Simulation summary

1. CrO7P2 (space group P2_1/c), temperature: 300: r²SCAN+U (remark: without scattering by spins) average κ_L at 300 K without isotope scattering (r2SCAN+U, phonon BTE) 4.16 W m⁻¹ K⁻¹
2. Ni34O40Tc3 (space group I4/mmm): r²SCAN+U (remark: without scattering by spins) average κ_L at 300 K without isotope scattering (r2SCAN+U, phonon BTE) 15.74 W m⁻¹ K⁻¹